Calculated properties

## LiGe3SbTe5 in R3m
hybrid DFT (HSE06) results
highest Γ-point phonon frequency without LO–TO splitting (HSE06): 238 1/cm
IR intensity of the strongest mode (HSE06): 5140 km/mol per formula unit
volume-normalized sum of all IR mode intensities calculated with HSE06: 38.36 km/mol per Å³
fraction of the total IR intensity in the strongest line (HSE06): 49 %
HSE06 frequency of the most intense IR mode: 51 1/cm

## Ba<sub>3</sub>Hf<sub>2</sub>O<sub>7</sub> in I4/mmm, tetragonal
r2SCAN+rVV10 results
modulus of elasticity in shear: 76 GPa
Young's modulus of elasticity: 193 GPa

## Sr<sub>3</sub>CaPd in Cm, monoclinic
r2SCAN, with independent particles results
imaginary refractive index k of the film at 193 nm: 0.98
film n at 193 nm: 0.91
film thickness required to reach an optical density of 3 at 193 nm: 114 nm

## Ta<sub>2</sub>CoSi<sub>2</sub> in C2/m, monoclinic
DFT (r2SCAN) results
modulus of elasticity in shear: 128 GPa
Young's modulus of elasticity: 325 GPa